{"compound": "Mn₂FeGe", "space_group": "Ama2", "system": "-1.5% uniaxial strain along [001]", "method": "DFT-PBE", "DOS near EF (about ±0.2 eV) [states/eV per atom]": 0.766, "spin polarization near EF [%]": 12.03, "max. atomic spin moment ms [Bohr magnetons]": 1.709, "energy relative to the unstrained structure [meV/atom]": 2.158, "uniaxial stress (+ tensile, − compressive) [GPa]": -3.954}
{"compound": "rubidium hexafluorogermanate", "space_group": "P-3m1", "method": "HSE06@PBE", "computed minimum direct band gap [eV]": 8.092}